DFT results

formula, symmetry, theory, remark, energy cost of selenium loss to the elemental solid [eV per Se atom]
ScInSe2, R-3m, r2SCAN+rVV10, the crystal is unstable, 1.02
rhombohedral YTlSe2, "R-3m, rhombohedral", r2SCAN+rVV10, -, 1.90